BI3* dissociation to BI2* + I* at the (321) surface of molybdenum / harmonic transition-state theory on rev-vdW-DF2 (remark: this method missed its lab check on barriers; the saddle is mainly another motion than the bond's breaking; a reactant or product has no intact minimum; further bonds break past the saddle) / log10 of the reactive sticking probability at 300 °C 0.0
reaction Ru(cymene)(chd)* → Ru(cyclo[C(C(CH3)2)CHCHC(CH3)CHCH])(chd)* + H* on Ru(0001) precovered with 7.5 O per nm², 1.59 nm² cell, chd: 1,3-cyclohexadiene, cymene: p-cymene / harmonic transition-state theory on r2SCAN+rVV10//rev-vdW-DF2 (remark: the same calculation in rev-vdW-DF2 missed its lab check on clean surfaces' barriers; any barrier to entering the layer is left out; may be too fast, as any rise to the separated fragments isn't counted) / log10 of the reactive sticking probability at 300 °C, assuming no blocking by the layer 0.0